rVV10 gives Te-site As (next to 2 Mo and 1 V) in ordered VW0.5Mo0.5Te4 (Pmm2) (1 out of 16) a mean density of states in a window of roughly ±0.4 eV centred on EF of 0.616 states/eV per atom, a M_tot per cell of 2.924 μ_B and a maximum local spin moment of 0.743 μ_B.
SevenNet-0 (machine-learned potential) predicts that Ni3Rh3CoPt (Pmm2) has a formation energy referenced to the Pmm2 phases of PtCo4Ni3 and PtRh4Ni3 of -8.149 meV per atom.
DFT (r2SCAN) gives S-site I in Cu3BaS3 (R-3) (1 out of 12) a substitution energy of 0.0 eV.
DFT (PBEsol) gives AuAsTe(010) surface (Cm) (slab thickness = 10.0 Å) a work function of 4.7 eV.
PBE0 gives TaKO3 (Pm-3m) a calculated electronic band gap of 4.2 eV. Experimentally, it has a band gap of 3.5 eV (perovskite).
DFT (PBEsol) predicts that Ga substituting for Al (next to 3 As and 1 P) in Al6PAs5 (C222) (1 in 12) has a calculated largest gap near EF of 1.263 eV and a calculated energy gap between occupied and unoccupied states of 1.263 eV.
DFT (PBEsol) predicts that the (10-10) surface of LaC8 (P6/mmm) (8.6 Å film) has an E_surf of 2.5 J/m2.
DFT (PBEsol) gives ZnRuLaSrBa2O8 (Amm2) (remark: doubtful: the cell and its end members may not have kept one structure) a formation energy referenced to the Amm2 phases of Sr3LaRuZnO8 and Ba3LaRuZnO8 of 16.78 meV per atom.
PBEsol+DMFT gives MoTe2 (P-6m2) a largest screened d-shell local moment in the paramagnetic phase of 0.000 μ_B and a maximum short-time (τ = 0) d-shell moment of 1.787 μ_B.
PET-OMAD-S (machine-learned potential) gives MoW6(110) surface (C2/m) (slab thickness = 8.7 Å) an E_surf of 3.7 J/m2.
TASK gives VZnO3 (Cmcm) a maximum local spin moment of 1.138 μ_B.
DFT (r2SCAN) predicts that Mo2WTaC4 (P3m1) has an average volume per atom of 11 Å3/atom.
PET-OMat-S (machine-learned potential) gives TlNb5 (Cmmm) an average volume per atom of 19 Å3/atom.
DFT (r2SCAN) gives the (101) surface of ScTi4Ir5 (P4/mmm) (8.7 Å film) a work function of 3.8 eV.
DFT (r2SCAN) gives CoRuCaAs2(100) surface (I-4m2) (slab thickness = 5.9 Å) a mean density of states in a window of roughly ±0.2 eV centred on EF of 0.607 states/eV per atom.
hybrid DFT (HSE06) gives MgPb2GeSe3S (Pmm2) a mean interatomic distance between selenium and its 6 nearest neighbouring atoms of 2.950 Å.